Simulation summary

formula  space group  system  functional  result  experimental value
Be3 Co2 Si1  C2  -  r2SCAN  formation enthalpy -0.32 eV atom⁻¹  -
As1 Cu1 Hg2 Se4  Cmc2₁  -  HSE06  calculated energy gap 1.29 eV  -
Bi1 Li2 Na1  Fm3̄m  -  HSEsol  calculated energy gap 0.85 eV  -
Cs2AgTaS4  Fddd  -  PET-MAD, harmonic, on a structure that the potential relaxed and DFT didn't  frequency of the softest zone-centre optic mode with a machine-learning interatomic potential (negative when imaginary) -4 cm^-1; highest zone-centre mode wavenumber from an ML force field neglecting LO/TO splitting 421 cm^-1; phonon ω_min over cell-doubling q (ML potential, < 0 if imaginary) 8 cm^-1; highest phonon frequency from a machine-learned interatomic potential 421 cm^-1  -
Ca4FeO5  C2/m  -  PBE+U  net magnetization 0.00 Bohr magnetons per atom  -
F6 Hf1 Ra1  R3̄  -  r2SCAN+rVV10  mass per unit volume 7.09 g/cm3; signed distance to the hull of all other phases (positive above) -42 meV atom⁻¹; cohesion energy 5.90 eV atom⁻¹  -
Cs4FeCr3O8  P-4  -  r2SCAN+U  mass per unit volume 4.88 g/cm3; density of states at the Fermi level 0.09 per eV per atom  -
Na2 Pd1 Se2  Cmc2₁  -  r2SCAN  mass per unit volume 4.58 g/cm3; signed distance to the hull of all other phases (positive above) -38 meV atom⁻¹; cohesion energy 3.21 eV atom⁻¹  -
Mn5WTe8  C2  -  r2SCAN+rVV10  mass per unit volume 5.55 g/cm3; signed distance to the hull of all other phases (positive above) 248 meV atom⁻¹; cohesion energy 3.45 eV atom⁻¹; density of states at the Fermi level 0.23 per eV per atom  -
Ac2 Fe1 Mn1 O6  P1̄  -  r2SCAN+U  net magnetization 0.70 Bohr magnetons per atom  -
Al2 La1 Na3 P4  P2/c  -  r2SCAN  formation enthalpy -0.86 eV atom⁻¹  -
TlCuSb2Te4  Cmc21  -  r2SCAN+rVV10  signed distance to the hull of all other phases (positive above) 37 meV atom⁻¹  -
Cl6 Cs2 In1 Sb1  Fm3̄m  -  r2SCAN+rVV10  mass per unit volume 3.51 g/cm3; signed distance to the hull of all other phases (positive above) 147 meV atom⁻¹; cohesion energy 3.10 eV atom⁻¹  -
TlAuF4  P4/mbm  start: r²SCAN  G0W0@r2SCAN  lowest direct r2SCAN+G0W0 bandgap 4.63 eV; lowest direct bandgap relative to the fundamental bandgap (one-shot GW from r2SCAN) 0.47 eV  -
Cu2 P4 Sr1  Fddd  -  r2SCAN  calculated energy gap 0.00 eV  -
Ba2 H6 Pd1  Cmce  -  DD-r2SCANH with spin-orbit coupling  smallest vertical gap relative to the band gap E_g, both from DD-r2SCANH 0.05 eV  -
C2 N2 Ta3 U1  P6̄m2  -  r2SCAN  formation enthalpy -1.05 eV atom⁻¹  -
Fe1 Pd2 Se2  Ibam  -  r2SCAN  maximum on-site magnetic moment 2.75 Bohr magnetons; saturation magnetic polarisation J_s 0.00 T; abs((N_↑ − N_↓)/(N_↑ + N_↓)) at E_F 0.0 %; energy change from FM to the most stable non-FM ordering -85 meV per magnetic atom  -
Hf1 Lu2 O5  Cmcm  -  r2SCAN  formation enthalpy -3.82 eV atom⁻¹  -
Br1 Cl1 Eu1  Pnma  -  r2SCAN+rVV10  net magnetization 2.33 Bohr magnetons per atom  -
Fe1 Na3 O4  P2₁  -  PBE  formation enthalpy -1.44 eV atom⁻¹  -
B1 Co1 Mn1  Ima2  -  r2SCAN  mass per unit volume 7.47 g/cm3; signed distance to the hull of all other phases (positive above) 84 meV atom⁻¹; cohesion energy 5.01 eV atom⁻¹; density of states at the Fermi level 0.41 per eV per atom  -
Co2 O4 V1  I4₁/amd  element: V  PBEsol+U+V  average U value from linear response theory 6.23 eV; mean linear-response V (metal–ligand) 1.53 eV; d character of the VBM (PBEsol+U+V) 37 %  -
tetragonal KN₃  I4/mcm  -  the RPA on formation and cohesion (on r2SCAN's orbitals)  formation energy in the random phase approximation -0.02 eV atom⁻¹  formation enthalpy -1.4 kJ/mol (298 K)
Mn2SiO5  C2/c  -  r2SCAN  mass per unit volume 4.05 g/cm3; signed distance to the hull of all other phases (positive above) 57 meV atom⁻¹; cohesion energy 5.54 eV atom⁻¹  -
O1 Se2 Sn1 Th1  P4/nmm  -  r2SCAN+rVV10  volume per atom 22.3 Å³/atom  -
C1 Cl2 Eu2 N2  C2/m  -  r2SCAN  net magnetization 2.00 Bohr magnetons per atom  -
CdZnI4  Pm  -  r2SCAN+rVV10  net magnetization 0.00 Bohr magnetons per atom  -
ZnBe3Se4  P-43m  -  DD-r2SCANH with spin-orbit coupling  smallest vertical gap relative to the band gap E_g, both from DD-r2SCANH 0.00 eV  -
C3 Li5 Nb2 Sc2  P3̄m1  -  r2SCAN  formation enthalpy -0.39 eV atom⁻¹  -
Cs2 O7 Pb1 Ta2  Imm2  -  r2SCAN  volume per atom 16.5 Å³/atom  -
Ba1 S3 Sr2  P6₃/mmc  -  r2SCAN+rVV10  mass per unit volume 3.93 g/cm3; signed distance to the hull of all other phases (positive above) 25 meV atom⁻¹; cohesion energy 5.01 eV atom⁻¹  -